Computed values

According to r2SCAN+rVV10, PbClF(001) deposited on orthorhombic SrZrO3(010) has an ideal work of separation of 0.69 J m⁻², a minimum interfacial distance of 2.74 Å and an interface dipole potential of 0.17 eV.